## elementary step CO2* → CO* + O* on O-covered Rh(111) with 6.0 preadsorbed O atoms per nm², surface cell area 1.01 nm²
harmonic transition-state theory on r2SCAN+rVV10//rev-vdW-DF2 results
remark: the same calculation in rev-vdW-DF2 missed its lab check on clean surfaces' barriers; the barrier may be too high, as the path starts above the reactants' lowest state; the slab's lower magnetic state isn't used
log10 of the forward rate constant in s⁻¹ (200 °C): -2.2
log10 of the forward rate constant in s⁻¹ (300 °C): 0.1
log10 of the forward rate constant in s⁻¹ (400 °C): 1.8
log10 of the backward rate constant in s⁻¹ (300 °C, per site at unit coverages): -0.6
log10 of the reaction probability per collision from the gas (300 °C, if the layer doesn't block it): -10.6

## amorphous In-Ga-Zn-O (In:Ga:Zn = 1:3:2), In atom (neighbours O at 2.06, 2.09, 2.16, 2.22 and 2.28 Å; nearest metal Zn at 3.01 Å; 4.7 Å from the defect) at an O vacancy (charge +1; the missing O was bonded to 2 Ga and 1 Zn; nearest metals Ga at 1.9 Å, Zn at 2.0 Å, Ga at 2.2 Å, Ga at 3.7 Å and Zn at 3.9 Å)
LAK on r2SCAN geometries results
remark: a learned potential made the glass; this form is never the stable one in HSE06
net s spin on the atom (in its PAW sphere): 0.001 electrons
net p spin on the atom (in its PAW sphere): 0.001 electrons
net d spin on the atom (in its PAW sphere): 0.001 electrons

## Si(001) with an overlayer of Si2N2O, N atom (bonded to 3 Si at 1.68 to 1.72 Å; 3.7 Å into the amorphous Si2N2O from the interface) in a stack
HSE06 ΔSCF results
remark: atoms' shifts narrowly missed their lab check; one small model of the interface
core-level N 1s binding-energy shift (relative to the mean line inside the amorphous Si2N2O): -0.60 eV

## gas-phase reaction WCl5 + Si(OCH3)(OSiH3)3 → W(CH3O)Cl4 + SiCl(OSiH3)3, second reactant: a molecular model of a methoxy group; surface modeled: silica
r2SCAN-D4//ωB97X-D3(BJ) results
remark: not checked against measurements; strong spin-orbit coupling is left out
reaction enthalpy at 298 K: -23.9 kJ/mol